Computed values

| Crystal | System | Theory | Remark | Result |
|---|---|---|---|---|
| a-GaZnO (Ga:Zn = 1:5) | Zn atom (neighbours O at 1.92, 1.95 and 1.96 Å; nearest metal Zn at 2.53 Å; 2.19 Å from the defect) with the most spin in its sphere at an O vacancy (charge +1; the missing O was bonded to 5 Zn; nearest metals Zn at 2.2 Å, Zn at 2.2 Å, Zn at 2.3 Å, Zn at 2.4 Å and Zn at 2.7 Å) | HSE06 on r²SCAN geometries | not checked against measurements; a learned potential made the glass; it may ionize in a larger cell; the isotropic part lacks core polarization; this form is never the stable one in HSE06 | isotropic ⁶⁷Zn hyperfine coupling 252 MHz; principal ⁶⁷Zn hyperfine value (smallest in size) 241 MHz; principal ⁶⁷Zn hyperfine value (middle in size) 244 MHz; principal ⁶⁷Zn hyperfine value (largest in size) 271 MHz |
| amorphous InGaZnO4 (cooled at 3 K/ps) | Zn atom (neighbours O at 1.91, 1.95 and 1.98 Å; nearest metal In at 2.95 Å; 2.08 Å from the defect) at an O vacancy (charge +1; the missing O was bonded to 1 Ga and 3 Zn; nearest metals Ga at 1.8 Å, Zn at 2.1 Å, Zn at 2.9 Å, Zn at 3.1 Å and Ga at 3.3 Å) | HSE06 on r²SCAN geometries | not checked against measurements; a learned potential made the glass; it may ionize in a larger cell; the isotropic part lacks core polarization; this form is never the stable one in HSE06 | isotropic ⁶⁷Zn hyperfine coupling 41.9 MHz; principal ⁶⁷Zn hyperfine value (smallest in size) 38.2 MHz; principal ⁶⁷Zn hyperfine value (middle in size) 40.5 MHz; principal ⁶⁷Zn hyperfine value (largest in size) 46.8 MHz |
| amorphous In-Ga-Zn oxide (In:Ga:Zn = 1:3:6) | Zn atom (neighbours O at 1.90, 1.93, 1.99 and 2.06 Å; nearest metal Ga at 2.71 Å; 4.25 Å from the defect) at an O vacancy (charge +1; the missing O was bonded to 2 Ga and 2 Zn; nearest metals Ga at 1.9 Å, Zn at 2.4 Å, Zn at 2.4 Å, Ga at 2.7 Å and Ga at 3.5 Å) | LAK on r²SCAN geometries | not checked against measurements; a learned potential made the glass; the isotropic part lacks core polarization; this form is never the stable one in HSE06 | isotropic ⁶⁷Zn hyperfine coupling 5.5 MHz; principal ⁶⁷Zn hyperfine value (smallest in size) 4.8 MHz; principal ⁶⁷Zn hyperfine value (middle in size) 5.1 MHz; principal ⁶⁷Zn hyperfine value (largest in size) 6.5 MHz |
| a-InZnO (In:Zn = 1:2) | Zn atom (neighbours O at 1.88, 1.92 and 1.92 Å; nearest metal Zn at 3.05 Å; 2.42 Å from the defect) at an O vacancy (charge +1; the missing O was bonded to 1 In and 3 Zn; nearest metals In at 2.2 Å, Zn at 2.4 Å, Zn at 2.5 Å, Zn at 2.6 Å and Zn at 3.3 Å) | r2SCAN | not checked against measurements; a learned potential made the glass; the structure isn't a minimum in HSE06; it may ionize in a larger cell; the isotropic part lacks core polarization; this form is never the stable one in HSE06 | isotropic ⁶⁷Zn hyperfine coupling 13.1 MHz; principal ⁶⁷Zn hyperfine value (smallest in size) 10.0 MHz; principal ⁶⁷Zn hyperfine value (middle in size) 11.0 MHz; principal ⁶⁷Zn hyperfine value (largest in size) 18.4 MHz |
| a-GaZnO (Ga:Zn = 1:1) | Zn atom (neighbours O at 1.88, 1.90, 2.05 and 2.23 Å; nearest metal Zn at 3.01 Å; 3.4 Å from the defect) at an O vacancy holding one H (charge 0; as H on metal; the missing O was bonded to 2 Ga and 1 Zn; nearest metals Zn at 1.8 Å, Ga at 1.9 Å, Zn at 2.5 Å, Ga at 2.8 Å and Ga at 3.3 Å) | HSE06 on r²SCAN geometries | not checked against measurements; a learned potential made the glass; the isotropic part lacks core polarization; this form is never the stable one in HSE06 | isotropic ⁶⁷Zn hyperfine coupling 9.8 MHz; principal ⁶⁷Zn hyperfine value (smallest in size) 9.2 MHz; principal ⁶⁷Zn hyperfine value (middle in size) 9.5 MHz; principal ⁶⁷Zn hyperfine value (largest in size) 10.8 MHz |
| amorphous In-Ga-Zn oxide (In:Ga:Zn = 1:1:2) | Zn atom (neighbours O at 2.02, 2.06, 2.11 and 2.16 Å; H at 1.76 Å; nearest metal In at 2.98 Å; 1.76 Å from the defect) at an O vacancy holding two H (charge +1; as two H on metals; the missing O was bonded to 1 In and 3 Zn; nearest metals Zn at 1.8 Å, Zn at 2.1 Å, In at 2.1 Å, Zn at 2.6 Å and Zn at 3.5 Å) | LAK on r²SCAN geometries | a learned potential made the glass; the isotropic part lacks core polarization; this form is never the stable one in HSE06 | isotropic ⁶⁷Zn hyperfine coupling 5.4 MHz; principal ⁶⁷Zn hyperfine value (smallest in size) 2.6 MHz; principal ⁶⁷Zn hyperfine value (middle in size) -2.8 MHz; principal ⁶⁷Zn hyperfine value (largest in size) 16.2 MHz |
| amorphous In-Zn oxide (In:Zn = 1:3) | metal with the most spin at an O vacancy (charge +1) | LAK on r²SCAN geometries | not checked against measurements; a learned potential made the glass; the isotropic part lacks core polarization; such forms are almost never the stable ones; most sites may ionize in a larger cell; some sites ionize in HSE06 | isotropic ⁶⁷Zn hyperfine coupling (mean over 10 sites where that is Zn) 260 MHz; isotropic ⁶⁷Zn hyperfine coupling (lowest of 10 sites where that is Zn) 158 MHz; isotropic ⁶⁷Zn hyperfine coupling (highest of 10 sites where that is Zn) 367 MHz; scatter (1σ) of the isotropic ⁶⁷Zn hyperfine coupling (over 10 sites where that is Zn) 62 MHz |
| amorphous oxide with a metal composition of In:Ga:Zn = 1:1:4 | Zn atom (neighbours O at 1.95, 1.97, 2.10, 2.11 and 2.48 Å; nearest metal Zn at 2.85 Å; 4.31 Å from the defect) at interstitial H (charge 0; as H on metal; nearest metals Zn at 1.7 Å, In at 2.0 Å, Zn at 2.7 Å, In at 2.8 Å and Zn at 3.2 Å) | LAK on r²SCAN geometries | a learned potential made the glass; the structure isn't a minimum in HSE06; the isotropic part lacks core polarization; this form is never the stable one in HSE06 | isotropic ⁶⁷Zn hyperfine coupling -14.6 MHz; principal ⁶⁷Zn hyperfine value (smallest in size) -11.4 MHz; principal ⁶⁷Zn hyperfine value (middle in size) -13.2 MHz; principal ⁶⁷Zn hyperfine value (largest in size) -19.1 MHz |
| a-InZnO (In:Zn = 1:1) | Zn atom (neighbours O at 1.87, 1.90, 2.11 and 2.37 Å; nearest metal In at 3.15 Å; 1.92 Å from the defect) at an O vacancy (charge +1; the missing O was bonded to 1 In and 3 Zn; nearest metals In at 1.8 Å, Zn at 1.9 Å, Zn at 2.2 Å, Zn at 2.6 Å and Zn at 3.3 Å) | HSE06 on r²SCAN geometries | not checked against measurements; a learned potential made the glass; it may ionize in a larger cell; the isotropic part lacks core polarization; this form is never the stable one in HSE06 | isotropic ⁶⁷Zn hyperfine coupling 16.5 MHz; principal ⁶⁷Zn hyperfine value (smallest in size) 12.1 MHz; principal ⁶⁷Zn hyperfine value (middle in size) 14.3 MHz; principal ⁶⁷Zn hyperfine value (largest in size) 23.1 MHz |
| amorphous Ga-Zn oxide (Ga:Zn = 1:2) | Zn atom (neighbours O at 1.89, 1.95 and 1.96 Å; nearest metal Ga at 2.94 Å; 3.89 Å from the defect) at an O vacancy (charge +1; the missing O was bonded to 1 Ga and 3 Zn; nearest metals Ga at 1.9 Å, Zn at 2.2 Å, Zn at 2.3 Å, Zn at 2.5 Å and Zn at 3.5 Å) | LAK on r²SCAN geometries | not checked against measurements; a learned potential made the glass; it may ionize in a larger cell; the isotropic part lacks core polarization; this form is never the stable one in HSE06 | isotropic ⁶⁷Zn hyperfine coupling 24.0 MHz; principal ⁶⁷Zn hyperfine value (smallest in size) 23.3 MHz; principal ⁶⁷Zn hyperfine value (middle in size) 23.6 MHz; principal ⁶⁷Zn hyperfine value (largest in size) 25.0 MHz |
| amorphous oxide with a metal composition of In:Ga:Zn = 2:2:1 | Zn atom (neighbours O at 1.95, 1.95, 1.97 and 2.06 Å; H at 2.03 Å; nearest metal Zn at 2.92 Å; 2.03 Å from the defect) at interstitial H (charge 0; as H on metal; nearest metals Zn at 2.0 Å, Zn at 2.1 Å, Ga at 2.8 Å, Zn at 2.9 Å and Ga at 3.0 Å) | r2SCAN | a learned potential made the glass; the isotropic part lacks core polarization; this form is never the stable one in HSE06 | isotropic ⁶⁷Zn hyperfine coupling -36.5 MHz; principal ⁶⁷Zn hyperfine value (smallest in size) -29.8 MHz; principal ⁶⁷Zn hyperfine value (middle in size) -38.0 MHz; principal ⁶⁷Zn hyperfine value (largest in size) -41.8 MHz |